DFT results

MACE-MPA-0 (machine-learned potential) gives strontium calcium iridium sulfide (Sr2CaIrS6) [No. 14] (remark: without LO-TO splitting) a highest zone-center phonon of 400 cm⁻¹.
MEAM (force field) gives V2Pd3 [I4/mmm] (+3% uniaxial strain along [110]) a volume of 14.6 Å³ per atom.
When unstrained Bi2Se3 (tetradymite, R-3m) is measured, the density is 7.51 g/cm³. r2SCAN gives bismuth selenide (Bi2Se3) [No. 159] (under biaxial strain of -1% in the (10-10) plane) a lattice constant c of 7.395 Å, a density of 7.142 g/cm³, a mean distance to the nearest neighbour of 2.702 Å, a shortest distance from Se to its first shell of neighbours of 2.673 Å, a longest distance from Se to its first shell of neighbours of 3.097 Å and a strain normal to the (10-10) plane of 0.768 %.
Experimentally, Nb2O5 (phase not stated) has a density of 4.47 g/cm³. HSE06 gives N-Nb2O5 [C2/m] a lattice constant a of 28.65 Å, a lattice constant b of 3.785 Å, a lattice constant c of 17.66 Å, a density of 4.506 g/cm³, a mean distance to the nearest neighbour of 1.847 Å and a β of the conventional cell of 125.1 °.